Calculated properties

With r2SCAN+rVV10, we obtain for C₁₆H₁₄N₂OS (P2₁) a bulk over shear modulus of 2.22, a longitudinal sound speed of 3.65 km/s, a transverse sound speed of 1.94 km/s, a mean sound speed of 2.16 km/s, a Debye temperature of 301 K and a minimum lattice thermal conductivity of 0.91 W/(m K). With r2SCAN meta-GGA, we obtain for FePt9Ga2 (P4/mmm) (remark: metallic, and in good metals electrons carry most of the heat) a bulk over shear modulus of 2.86, a longitudinal sound speed of 4.43 km/s, a transverse sound speed of 2.16 km/s, a mean sound speed of 2.43 km/s, a Debye temperature of 294 K and a minimum lattice thermal conductivity of 0.81 W/(m K). Calculations on Co₃FeMgO₈ (C2/m) with r2SCAN+U yield a bulk over shear modulus of 1.68, a longitudinal sound speed of 6.72 km/s, a transverse sound speed of 3.87 km/s, a mean sound speed of 4.30 km/s, a Debye temperature of 584 K and a minimum lattice thermal conductivity of 1.7 W/(m K). With r2SCAN meta-GGA, we obtain for AgPO3 (Pnma) a bulk over shear modulus of 1.75, a longitudinal sound speed of 2.39 km/s, a transverse sound speed of 1.36 km/s, a mean sound speed of 1.51 km/s, a Debye temperature of 187 K and a minimum lattice thermal conductivity of 0.49 W/(m K). With r2SCAN meta-GGA, we obtain for B₂Cr₂Ir (Pnnm) (remark: metallic, and in good metals electrons carry most of the heat) a bulk over shear modulus of 1.57, a longitudinal sound speed of 6.37 km/s, a transverse sound speed of 3.74 km/s, a mean sound speed of 4.14 km/s, a Debye temperature of 569 K and a minimum lattice thermal conductivity of 1.6 W/(m K). Calculations on BaCuScSe₃ (Cmcm) with r2SCAN meta-GGA yield a bulk over shear modulus of 1.72, a longitudinal sound speed of 4.20 km/s, a transverse sound speed of 2.41 km/s, a mean sound speed of 2.67 km/s, a Debye temperature of 275 K and a minimum lattice thermal conductivity of 0.60 W/(m K). Calculations on indium sulfide (In₂S₃) (C2/m) with r2SCAN meta-GGA yield a bulk over shear modulus of 1.58, a longitudinal sound speed of 4.37 km/s, a transverse sound speed of 2.56 km/s, a mean sound speed of 2.84 km/s, a Debye temperature of 296 K and a minimum lattice thermal conductivity of 0.65 W/(m K). Calculations on Ag6ZnSb (P4/mmm) with r2SCAN meta-GGA (remark: metallic, and in good metals electrons carry most of the heat) yield a bulk over shear modulus of 5.24, a longitudinal sound speed of 3.48 km/s, a transverse sound speed of 1.36 km/s, a mean sound speed of 1.54 km/s, a Debye temperature of 175 K and a minimum lattice thermal conductivity of 0.50 W/(m K).